{"formula": "Pt6ScZn", "sg": "P4/mmm, no. 123", "case": "Mg-for-Zn substitution, 1 in every 4 substituted", "xc": "BEEF-vdW", "electronic density of states near the Fermi level (within about 0.4 eV) [states/eV per atom]": 0.761}
{"formula": "Sn4Ti6Zr", "sg": "R-3m, no. 166", "xc": "revTPSS", "electronic density of states near the Fermi level (within about 0.4 eV) [states/eV per atom]": 1.055}